First-principles data

Task: estimate the r²SCAN+rVV10 result for the reaction SiCl2* → SiCl* + Cl* (decomposition of an adsorbed fragment; the group's Cl moves to a surface Ge atom that is two bonds from its site) bridging the two atoms of one dimer (Ge and Ge) on otherwise clean Si(001)-2×1, with its top layer of Ge (2.36 nm² cell).
Answer: interatomic distance of the newly created Cl-Ge bond in the reaction product 2.21 angstrom